First-principles data

Os (space group P63/mmc), Ca_Os at the (0001) I2 stacking fault
functional: PBEsol on r2SCAN geometries
remark: not checked against measurements; the reference site may not be converged
E_seg at the site nearest the fault plane, negative for binding: -1.087 eV

Ru (space group Fm-3m), substitutional Cr on the Ru site at the (111) intrinsic stacking fault
functional: r²SCAN
remark: not checked against measurements
E_seg at the site nearest the fault plane, negative for binding: 0.019 eV
minimum segregation energy among sites near the fault, negative if attractive: -0.037 eV

Si (space group Fd-3m), O_Si at the (111) CTB, net charge 0 e
functional: HSE06 on r2SCAN geometries
remark: not checked against measurements
E_seg at the site nearest the fault plane, negative for binding: 0.001 eV
minimum segregation energy among sites near the fault, negative if attractive: -0.031 eV

I in place of one Si atom 2.6 Å below the Si/Ti-terminated Ti5Si3(0001) surface
functional: RPBE on rescaled rev-vdW-DF2 geometries
remark: the same calculation in rev-vdW-DF2 missed its lab check on pure metals; reference state: run without spin, though it may be magnetic
impurity segregation energy, E(this site) − E(same site type 5.1 Å deep): -0.06 eV

Zn in place of one Al atom 2.9 Å below the Al-terminated NiAl(100) surface
functional: r2SCAN+rVV10 on rescaled rev-vdW-DF2 geometries
remark: the same calculation in rev-vdW-DF2 missed its lab check on pure metals
impurity segregation energy, E(this site) − E(same site type 5.7 Å deep): -0.09 eV

SiC (space group P63mc), one O atom replacing C at a (6,2) stacking fault (double Shockley type) on the (0001) plane, 4H polytype, Zhdanov symbol read towards the Si-terminated face, charge state q = 0
functional: PBEsol on r2SCAN geometries
remark: not checked against measurements; a lower structure may be missing
E_seg at the site nearest the fault plane, negative for binding: -0.705 eV

Ag (space group Fm-3m), Al_Ag at the (111) CTB
functional: r2SCAN (VASP)
remark: not checked against measurements
E_seg at the site nearest the fault plane, negative for binding: -0.020 eV

Nb (space group Im-3m), Co_Nb at the (112) CTB, after a lateral shift from the ideal structure
functional: PBEsol on r2SCAN geometries
remark: not checked against measurements; this method finds another magnetic state
E_seg at the site nearest the fault plane, negative for binding: 0.037 eV
fault segregation energy on the r2SCAN ground-state site near the fault, not the most stable site in this method, negative means binding: 0.112 eV

IrAl (space group Pm-3m), V substituting for Ir at the (110) antiphase boundary, shift vector 1/2[1-11], laterally offset from the ideal fault structure
functional: r²SCAN
remark: not checked against measurements
E_seg at the site nearest the fault plane, negative for binding: 0.185 eV

CdSe (space group P63mc), I on Se's site at the I2 stacking fault on (0001), charge +1
functional: HSE06 on r2SCAN geometries (VASP)
remark: not checked against measurements; uncertain by about 0.01 eV from the potential step across the fault
dopant segregation energy at the site closest to the fault plane, taken from the side of the polar fault with the lower dopant energy, negative values meaning segregation is favored: 0.012 eV
dopant segregation energy at the most favorable site near the fault, taken from the side of the polar fault with the lower dopant energy, negative values meaning segregation is favored: -0.004 eV

Ge (space group Fd-3m), substitutional N on the Ge site at the (111) intrinsic stacking fault, net charge +1 e
functional: HSE06 on r2SCAN geometries (VASP)
remark: not checked against measurements
E_seg at the site nearest the fault plane, negative for binding: -0.026 eV
fault segregation energy on the r2SCAN ground-state site near the fault, not the most stable site in this method, negative means binding: -0.019 eV

one scandium atom incorporated in delta-phase Ni2Si at the silicon lattice site 0.6 Å below the (100) surface terminated by nickel, indexed with b < a < c
functional: rev-vdW-DF2
remark: this method missed its lab check on pure metals
impurity segregation energy, E(this site) − E(same site type 3.5 Å deep): -0.17 eV

HfN (space group Fm-3m), V_Hf at the coherent (111) twin boundary (twin plane on a cation layer)
functional: r²SCAN
remark: not checked against measurements; the reference site may not be converged
E_seg at the site nearest the fault plane, negative for binding: 1.371 eV
minimum segregation energy among sites near the fault, negative if attractive: 0.342 eV

Br substituting for one Mo atom at a depth of 1.2 Å in Si-terminated hexagonal MoSi2(10-11), Br moves off-site on relaxation
functional: r2SCAN+rVV10 on rescaled rev-vdW-DF2 geometries
remark: the same calculation in rev-vdW-DF2 missed its lab check on pure metals; metastable, as the impurity lies lower away from the site; reference state: a host atom moved far off its site
impurity segregation energy, E(this site) − E(same site type 4.6 Å deep): -5.14 eV

TiN (space group Fm-3m), chromium on a titanium site at a coherent twin boundary on (111) passing through the cation plane
functional: PBEsol on r2SCAN geometries
remark: not checked against measurements; this method finds another magnetic state
E_seg at the site nearest the fault plane, negative for binding: 0.431 eV

Au (space group Fm-3m), Se_Au at the (111) CTB
functional: r2SCAN (VASP)
remark: not checked against measurements; a lower structure may be missing
E_seg at the site nearest the fault plane, negative for binding: -0.045 eV
minimum segregation energy among sites near the fault, negative if attractive: -0.050 eV